DFT results

formula; symmetry; system; method; remark; result
MoSn2S2Se4; C2/m, No. 12; -; LAK; -; "density of states within about 0.2 eV of the Fermi level 0.138 states/eV per atom; largest spin moment on one atom 1.832 μB"
La4NbAs2Te; P2/m, No. 10; on the lattice of La4SbAs2Te; PET-MAD-S 1.6 (machine-learned potential); -; "shear modulus (Hill average) 20.57 GPa; Young's modulus (Hill average) 52.76 GPa; Poisson's ratio (Hill average) 0.282; longitudinal speed of sound in a polycrystal 3.363 km/s; transverse speed of sound in a polycrystal 1.852 km/s; elastic Debye temperature 193.5 K"
PbZnSe2; I-42d, No. 122; -; PET-OMAD-S (machine-learned potential); -; lowest optical phonon at the zone centre (negative if imaginary) 41.34 cm⁻¹
TiSn4; Cmmm; -; DFT-r2SCAN; -; density of states within about 0.4 eV of the Fermi level 0.508 states/eV per atom
AsAt3; R-3, No. 148; -; PET-MAD-S 1.6+D3(BJ) (machine-learned potential); without LO-TO splitting; highest zone-center phonon frequency 191 cm-1
Sc2ZrTaN4; P2/m, No. 10; -; DFT-PBEsol; -; formation energy -1.90 eV/atom
CrPt4Ni3; I4/mmm; -3.6% uniaxial strain along [001], other dimensions held; PBEsol+DMFT; -; "largest lasting moment of a d shell in the paramagnet 2.403 μB; largest instantaneous moment of a d shell 2.951 μB"
W2S3; P21/m, No. 11; +1% biaxial strain in the (001) plane; DFT (LDA); -; density of states within about 0.2 eV of the Fermi level 0.342 states/eV per atom
hexagonal zirconium monoxide; -; at 20 GPa; DFT-r2SCAN; -; change in volume -7.725 %
VSn4Te10; P-3m1, No. 164; -; rVV10; -; "lattice constant a 4.263 Å; lattice constant c 30.21 Å; density 6.293 g/cm³; mean distance to the nearest neighbour 3.014 Å; shortest distance from V to its first shell of neighbours 2.833 Å; longest distance from V to its first shell of neighbours 2.833 Å"
BaAsP2; P-1, No. 2; -; DFT-PBEsol; -; formation energy -0.67 eV/atom
Ag4In3SbO4S4; I4mm; -; SevenNet-0 (machine-learned potential); without LO-TO splitting; highest zone-center phonon frequency 508 cm-1
silver aluminate (AgAlO2); I-42d, No. 122; -; rev-vdW-DF2; -; calculated smallest direct gap 0.910 eV
Zr5As4; P63/mcm, No. 193; -; DFT-PBEsol; -; density of states within about 0.4 eV of the Fermi level 0.534 states/eV per atom
Al5PAs3Sb; C222, No. 21; C2 order with 40% unlike pairs; DFT-r2SCAN; -; formation energy -0.55 eV/atom
Pt2S2SeTe; P21/m, No. 11; -; AM05; doubtful: it includes the strain energy of another functional's geometry; formation energy -0.34 eV/atom